Computed values

Q: What does vdW-DF-cx give for TlNa₄Cl₅ (Immm, no. 71)?
A: The elastic-constant Debye temperature TD is 225.1 K.

Task: estimate the evGW0@r2SCAN result for Sr3ZnO4 (Amm2).
Answer: strong-absorption onset (α = 10 μm⁻¹) 4.548 eV, reflectance at 589 nm 8.205 %, refractive index at a wavelength of 589 nm 1.803, imaginary refractive index (589 nm) 0.000, refractive index at a wavelength of 193 nm 2.047 and imaginary refractive index (193 nm) 0.317

Task: estimate the HSE06 result for Cd₄OS₃ (Pmn2₁, no. 31).
Answer: ΔEf -0.8 eV/atom

Q: What does GW (G₀W₀@PBE) give for Zn₂SnSiO₆ (R3, no. 146)?
A: The calculated minimum direct band gap is 3.970 eV.

Q: What does r2SCAN0 give for Rb₂TiClBr₅ (I4mm, no. 107) (on the lattice of Rb2ZrClBr5)?
A: The calculated minimum direct band gap is 3.792 eV and the median photon energy hν for optical transitions is 10.12 eV.

Task: estimate the B3LYP result for H₄FeO₂Cl₂ (C2/m, no. 12) (+3% uniaxial strain along [001], other dimensions held) (remark: doubtful).
Answer: calculated energy gap 3.4 eV

Task: estimate the PBEsol result for Hf₃TaSiGe (Aem2, no. 39).
Answer: ΔEf -0.7 eV/atom

Q: What does r2SCAN give for Ca2Pt2Ga (Immm)?
A: The ΔEf is -1.0 eV/atom.

Q: What does rVV10 give for C10H24Cu2N4O8 (P-1) (at 1 GPa) (remark: not the ground state)?
A: The magnetic moment per atom is 0.0 μ_B/atom.

Q: What does LDA give for YFeB (P4/nmm, no. 129) (remark: doubtful)?
A: The bulk modulus B0 is 69 GPa.

Q: What does rVV10 give for C₃Cl₃BrN₂S₃ (P2₁/m, no. 11)?
A: The electron effective mass is 3.04 m_0.

Q: What does WC give for Li₃AcBi₂ (P3̄m1, no. 164) (remark: doubtful: the gap is so narrow that the bands may be crossed or inverted)?
A: The calculated energy gap is 0.1 eV.

Q: What does mBEEF give for DyCuOSe (P4/nmm, no. 129)?
A: The magnetic moment per atom is 1.2 μ_B/atom.

Q: What does r2SCAN give for TiPdGe (Pnma, no. 62) (+1% uniaxial strain along [001])?
A: The distance from Ti to its farthest first-shell neighbor is 3.411 Å and the mean transverse strain ε_trans is -0.320 %.

Q: What does PBEsol+D3(BJ) give for C10H6Tl2F4N4 (C2/m) (at 4 GPa) (remark: doubtful)?
A: The directionally averaged hole effective mass (harmonic mean) is 1.993 m_0.

Task: estimate the r2SCAN result for WZn₆ (Fm3̄m, no. 225).
Answer: Voigt-Reuss-Hill Poisson ratio ν_VRH 0.294, longitudinal wave velocity of the polycrystalline aggregate 4.628 km/s, polycrystalline transverse sound velocity 2.499 km/s and elastic-constant Debye temperature TD 331.0 K